diamond cubic Si (Fd-3m), interstitial C next to interstitial F, charge -1 by r2SCAN meta-GGA (remark: such values missed their lab check; one k-point can split like atoms by about 0.3 eV; the frozen core may make Si's shifts 10 to 20% too large) -> initial-state Si 2p binding-energy shift from the perfect crystal (one atom 1.0 Å from the defect's centre) -0.12 eV, initial-state Si 2p binding-energy shift from the perfect crystal (one atom 1.9 Å from the defect's centre) -0.38 eV, initial-state Si 2p binding-energy shift from the perfect crystal (mean over 2 atoms 2.8 Å from the defect's centre, the lower in value of 2 sorts there) -0.61 eV, initial-state Si 2p binding-energy shift from the perfect crystal (one atom 2.8 Å from the defect's centre, the higher in value of 2 sorts there) -0.16 eV, initial-state Si 2p binding-energy shift from the perfect crystal (one atom 3.0 Å from the defect's centre) -0.24 eV, initial-state Si 2p binding-energy shift from the perfect crystal (mean over 2 atoms 3.6 Å from the defect's centre, the lower in value of 2 sorts there) -0.51 eV
4H-SiC, complex of a missing C atom and a H interstitial defect (v_{C}–Hᵢ), polytype 4H, defect charge -1, C position with 4-fold Si coordination at 1.89 Å by r2SCAN meta-GGA (remark: such values missed their lab check; the frozen core may make Si's shifts 10 to 20% too large) -> initial-state Si 2p binding-energy shift from the perfect crystal (one atom 1.7 Å from the defect's centre, the lower in value of 2 sorts there) -1.03 eV, initial-state Si 2p binding-energy shift from the perfect crystal (one atom 1.7 Å from the defect's centre, the higher in value of 2 sorts there) -0.95 eV, initial-state Si 2p binding-energy shift from the perfect crystal (mean over 2 atoms 2.0 Å from the defect's centre) -0.23 eV, initial-state Si 2p binding-energy shift from the perfect crystal (mean over 2 atoms 3.2 Å from the defect's centre) -0.33 eV
beta-Si₃N₄ (P6₃/m), complex of a missing Si atom and a H interstitial defect (v_{Si}–Hᵢ), net charge -3 e by r2SCAN meta-GGA (remark: such values missed their lab check; the frozen core may make Si's shifts 10 to 20% too large) -> initial-state Si 2p binding-energy shift from the perfect crystal (one atom 2.6 Å from the defect's centre) -1.45 eV, initial-state Si 2p binding-energy shift from the perfect crystal (one atom 2.7 Å from the defect's centre) -1.52 eV, initial-state Si 2p binding-energy shift from the perfect crystal (mean over 2 atoms 2.9 Å from the defect's centre) -2.35 eV, initial-state Si 2p binding-energy shift from the perfect crystal (mean over 2 atoms 3.1 Å from the defect's centre) -2.22 eV, initial-state Si 2p binding-energy shift from the perfect crystal (mean over 2 atoms 3.2 Å from the defect's centre) -2.30 eV
α-quartz SiO₂, complex of Hf incorporated on the Si sublattice and a F interstitial defect (Hf_{Si}–Fᵢ), net charge -1 e by r2SCAN meta-GGA (remark: such values missed their lab check) -> initial-state Si 2p binding-energy shift from the perfect crystal (one atom 3.0 Å from the defect's centre) -1.36 eV, initial-state O 1s binding-energy shift from the perfect crystal (one atom 3.1 Å from the defect's centre) -0.75 eV, initial-state O 1s binding-energy shift from the perfect crystal (one atom 3.2 Å from the defect's centre, the lower in value of 2 sorts there) -0.99 eV, initial-state O 1s binding-energy shift from the perfect crystal (one atom 3.2 Å from the defect's centre, the higher in value of 2 sorts there) -0.93 eV, initial-state Si 2p binding-energy shift from the perfect crystal (one atom 3.3 Å from the defect's centre) -0.76 eV, initial-state O 1s binding-energy shift from the perfect crystal (one atom 3.4 Å from the defect's centre) -0.80 eV
Si2N2O (Cmc21), Zn on Si's site, charge -2 by r2SCAN meta-GGA (remark: such values missed their lab check; the frozen core may make Si's shifts 10 to 20% too large) -> initial-state Si 2p binding-energy shift from the perfect crystal (mean over 4 atoms 3.0 Å from the defect's centre) -1.77 eV, initial-state Si 2p binding-energy shift from the perfect crystal (one atom 3.1 Å from the defect's centre, the lower in value of 2 sorts there) -1.94 eV, initial-state Si 2p binding-energy shift from the perfect crystal (mean over 2 atoms 3.1 Å from the defect's centre, the higher in value of 2 sorts there) -1.73 eV